- Mg2ZnO3 (Immm, orthorhombic), +2% biaxial strain in the (010) plane: GGA-PBE lowest optical phonon at the zone centre (negative if imaginary) 117.4 cm⁻¹, mean electronic relative permittivity 3.874
- CuZnO2 (P3m1, trigonal): GGA-PBEsol lowest optical phonon at the zone centre (negative if imaginary) 81.35 cm⁻¹
- Mg2CdZnO4 (P4/mmm, tetragonal), at 3 GPa: PET-MAD-S 1.6 (machine-learned potential) lowest optical phonon at the zone centre (negative if imaginary) 119.1 cm⁻¹
- AuPd4 (R-3m, rhombohedral): PET-OMAD-S (machine-learned potential) lowest optical phonon at the zone centre (negative if imaginary) 46.51 cm⁻¹
- In2NAs (Pmn21): GGA-PBE lowest optical phonon at the zone centre (negative if imaginary) 37.03 cm⁻¹
- WC-type WN: GGA-PBEsol lowest optical phonon at the zone centre (negative if imaginary) 473.0 cm⁻¹
- Sr2PbZrO6 (Fm-3m): SCAN lowest optical phonon at the zone centre (negative if imaginary) -188.1 cm⁻¹
- CoAgAl2 (P4/mmm, tetragonal): PET-OMat-S (machine-learned potential) lowest optical phonon at the zone centre (negative if imaginary) 81.38 cm⁻¹